{"compound": "K₆OTe₂", "space_group": "Fm-3m", "method": "MACE-MPA-0 (machine-learned potential)", "lowest optical phonon frequency at Γ (imaginary shown as negative) [cm⁻¹]": -36.22}